formula, system, functional, remark, oxygen K-shell absorption cross-section σ at the spectrum's only peak [Mb]
low-density non-crystalline InGaZnO4 (mass density 5.53 g/cm³), "O atom (neighbours Ga at 1.82 Å (which has 4 O), Ga at 1.89 Å (4 O), Zn at 1.97 Å (4 O)), pristine, quenched model 7, 1 eV broadening, energies calibrated against the measured ZnO peak", r2SCAN with a full core hole, not checked against measurements; a learned potential made the glass, 1.71